Ni(iPr-dad) adsorbed on Ni/Si-terminated NiSi(111), iPr-dad: 1,4-diisopropyl-1,4-diazabutadiene; rev-vdW-DF2; Ni–N bond distance in the adsorbate: 2.04 Å